First-principles data

DFT (PBEsol) run on Si5C4Ge in Imm2, -2.25% biaxial strain in the (001) plane finished: electronic DOS in a window of about ±0.2 eV centered on the Fermi energy = 0.105 states/eV per atom, strain energy E_s = 13.85 meV atom⁻¹, mean in-plane stress σ_∥ (positive = tensile) = -7.957 GPa
rVV10 run on CdCl2-type CoCl₂ finished: a-axis length = 3.562 Å, length of lattice vector c = 17.05 Å, density = 3.453 g/cm³, mean distance to the closest neighbouring atom = 2.455 Å, minimum first-shell distance around Cl = 2.455 Å, longest Cl–X distance (X = first-shell neighbor) = 2.455 Å; vs lab value: a = 3.544 Å (CdCl2 type), density = 3.35 g/cm³ (298 K)
DFT-LDA run on La₃FeAl₂O₉ (lanthanum iron aluminum oxide) in P4/mmm, #123 finished: electronic DOS in a window of about ±0.4 eV centered on the Fermi energy = 0.191 states/eV per atom, spin polarization around the Fermi energy = -45.59 %
PET-OMat-S (machine-learned potential) run on CSi₉ in Imm2, #44 (remark: without LO-TO splitting) finished: highest Γ-point phonon frequency = 714 cm⁻¹
DFT (PBEsol) run on YScAl₂O₆ (yttrium scandium aluminum oxide) in I4̄2m, #121 finished: direction-averaged hole mass m_h (harmonic mean) = 1.059 m_0
BLYP run on Ru3RhCo2Al6 in Cmmm, +1.6% biaxial strain in the (001) plane finished: electronic DOS in a window of about ±0.4 eV centered on the Fermi energy = 0.585 states/eV per atom
PET-OMat-S (machine-learned potential) run on Ti₃SiSe₈ in C2/m, #12, biaxially strained by -2.4% in the (100) plane finished: strain energy E_s = 9.139 meV atom⁻¹, mean in-plane stress σ_∥ (positive = tensile) = -2.889 GPa
DFT (PBEsol) run on Ti₂SnZrPb₂Sr₂O₁₂ in I4mm, #107, biaxially strained by -3% in the (110) plane finished: ε_⊥ (normal to the (110) plane) = 2.161 %